Simulation summary

crystal	symmetry	case	functional	result
In<sub>3</sub>Ga<sub>2</sub>P<sub>4</sub>Sb	No. 160	under biaxial strain of -0.8% in the (0001) plane	GFN1-xTB (tight binding)	strain energy per atom 1.089 meV atom⁻¹; average in-plane stress (σ<sub>xx</sub> + σ<sub>yy</sub>)/2 (tensile > 0) -0.814 GPa
W<sub>5</sub>Ag	No. 65	-	MACE-MPA-0 (machine-learned potential)	compression modulus 247 GPa
CdB2SiO6	R-3	-	SevenNet-0 (machine-learned potential)	lowest zone-center optical phonon frequency (negative if imaginary) 142.0 cm-1
orthorhombic ZrMo<sub>2</sub>O<sub>8</sub>	-	under biaxial strain of +0.8% in the (001) plane	r²SCAN	lowest zone-center optical phonon frequency (negative if imaginary) 36.04 cm-1; mean high-frequency relative permittivity 3.436; n<sub>∞</sub> (orientational average) 1.854